Computed values

bare zinc-blende ZnS(110), Mo atom (bonded to 2 O and 2 Cl, and to S of the surface) of intact adsorbed MoO2Cl2, coverage 0.82 per nm² by r²SCAN ΔSCF on r²SCAN+rVV10 geometries (remark: its lab check passed, but had no case like this; its calibration, in a metal, may not carry over; less sure, as electrons probably drifted into a level that the hole pulls down; functionals disagree widely; less sure for a transition metal in a compound) => E$_B$(Mo 3d5/2) (adsorbate-free surface E$_{vac}$ = 0, calibrated to one experimental line) 237.39 eV
adsorbate-free Ni (111) facet, Mo atom (in C5MoO5; bonded to 5 C and O, and to 3 Ni of the surface) of reacted Mo(CO)6 (split into C5MoO5 (on Ni) and CO (on Ni)), coverage 1.20 per nm² by RPBE ΔSCF on r²SCAN+rVV10 geometries (remark: its lab check passed, but had no case like this; its calibration, in a metal, may not carry over; other products may be lower; less sure for a transition metal in a compound) => Mo 3d5/2 binding energy (referenced to the Fermi level, calibrated to one measured line) 227.65 eV
adsorbate-free Mo (110) facet, surface Mo atom (bonded to 10 Mo, and to Cl of the adsorbate; level with the adsorbate-free surface's top heavy atom; one of 2 alike) beside intact adsorbed AlMeCl2, coverage 0.89 per nm² by r²SCAN ΔSCF on r²SCAN+rVV10 geometries (remark: its lab check passed, but had no case like this; at best metastable, as a reacted form is lower) => Mo 3d5/2 binding energy (referenced to the Fermi level, calibrated to one measured line) 227.75 eV, Mo 3d5/2 relative binding energy (substrate line set to zero) -0.15 eV, initial-state part of BE(Mo 3d5/2) − BE(substrate Mo 3d5/2) -0.01 eV, screening component of the substrate-referenced molybdenum 3d5/2 binding-energy shift -0.14 eV
CoSi$_2$(111) (bare, Si-Co-Si termination), Mo atom (bonded to 6 F) of intact adsorbed MoF6, coverage 0.91 per nm² by PBEsol ΔSCF on r²SCAN+rVV10 geometries (remark: its lab check passed, but had no case like this; partly dissociated, with a bond stretched by over 18%; its calibration, in a metal, may not carry over; at best metastable, as a reacted form is lower; about the mean of a spin-split line; less sure for a transition metal in a compound) => Mo 3d5/2 binding energy (referenced to the Fermi level, calibrated to one measured line) 229.30 eV
(2×2) phase of fcc-site O on Ir(111) at 1/4 ML coverage, Mo atom (in Cl4Mo; bonded to 4 Cl, and to O and 2 Ir of the surface) of reacted MoCl5 (split into Cl4Mo (on Ir and O) and Cl (on Ir)), coverage 0.98 per nm² by RPBE ΔSCF on r²SCAN+rVV10 geometries (remark: its lab check passed, but had no case like this; its calibration, in a metal, may not carry over; other products may be lower; less sure for a transition metal in a compound) => Mo 3d5/2 binding energy (referenced to the Fermi level, calibrated to one measured line) 229.26 eV
bare θ-TaN(0001), ending in Ta, Mo atom (in ClMo; bonded to Cl, and to 3 Ta of the surface) of reacted MoO2Cl2 (split into ClMo (on Ta), 2 × O (on Ta) and Cl (on Ta)), coverage 1.12 per nm² by r²SCAN ΔSCF on r²SCAN+rVV10 geometries (remark: its lab check passed, but had no case like this; the surface is metastable, as it has a lower form; its calibration, in a metal, may not carry over; other products may be lower; less sure for a transition metal in a compound) => Mo 3d5/2 binding energy (referenced to the Fermi level, calibrated to one measured line) 227.06 eV